Calculated properties

r²SCAN run on Ca2TiRh5B2 [P4/mbm, tetragonal] finished: ρλ along the worst axis = 24.2 ×10⁻¹⁶ Ω m²
r2SCAN+rVV10 run on Fr2PaAt6 [Fm-3m] finished: mean atomic volume = 50.4 A^3/atom
r²SCAN run on Sr4HfTi3O12 [Cmmm] finished: mean atomic volume = 12.5 A^3/atom
r²SCAN run on Rb2BiF7 [C2/c, monoclinic] finished: electron effective mass along c = 1.3 m_e, b-axis electron effective mass = 1.3 m_e, conduction-band effective mass along the bc-plane normal = 1.6 m_e
r2SCAN shifted to the HSE06 gap run on Rb3LiTi7O16 [P1] finished: threshold energy for direct absorption of 1 per micrometer = 4.62 eV, theoretical excess of the optical onset over the energy gap = 0.04 eV, threshold energy for direct absorption of 10 per micrometer = 4.98 eV, α_direct at λ = 589 nm = 0.00 per μm, ideal PCE at 0.5 μm absorber thickness (direct transitions only) = 0.0 %
r2SCAN+U shifted to the HSE06 gap run on Sr2FeInO5 [Cmc21, orthorhombic] finished: threshold energy for direct absorption of 1 per micrometer = 4.32 eV, theoretical excess of the optical onset over the energy gap = 0.15 eV, threshold energy for direct absorption of 10 per micrometer = 4.55 eV, α_direct at λ = 589 nm = 0.00 per μm, ideal PCE at 0.5 μm absorber thickness (direct transitions only) = 0.0 %
r²SCAN run on ScNiIn [P-62m, hexagonal] finished: C11 = 161 GPa, C12 = 81.5 GPa, C13 = 91.1 GPa, C33 = 119 GPa, C44 = 60.5 GPa
r2SCAN shifted to the HSE06 gap run on V4Co5Sb5 [I-4, tetragonal] finished: theoretical excess of the optical onset over the energy gap = 0.38 eV, threshold energy for direct absorption of 10 per micrometer = 1.82 eV, α_direct at λ = 589 nm = 50 per μm, ideal PCE at 0.5 μm absorber thickness (direct transitions only) = 20.6 %
r²SCAN run on YAgZn10 [Pmmm, orthorhombic] finished: nearest-neighbour spacing d(Zn–Zn) = 2.45 Å, nearest-neighbour Ag–Zn distance = 2.74 Å, nearest-neighbour Y–Zn distance = 3.10 Å
r²SCAN run on C1b MnCoSb finished: C11 = 183 GPa, C12 = 62.3 GPa, C44 = 61.6 GPa
r²SCAN run on Ca2LaNi4Al2 [C2/m, monoclinic] finished: partial DOS of Ca 3d states at E_F per eV and Ca atom = 0.29, partial DOS of La 5d states at E_F per eV and La atom = 0.63, partial DOS of La 4f states at E_F per eV and La atom = 0.088, partial DOS of Ni 3d states at E_F per eV and Ni atom = 0.45, partial DOS of Al 3p states at E_F per eV and Al atom = 0.66
r²SCAN run on Cu4Al [P21/m, monoclinic] finished: volume-normalized absorption cross section of a small nanosphere in water (400–700 nm) = 28 μm²/μm³, volume-normalized absorption cross section of a small nanosphere in water (700–1350 nm) = 1.8 μm²/μm³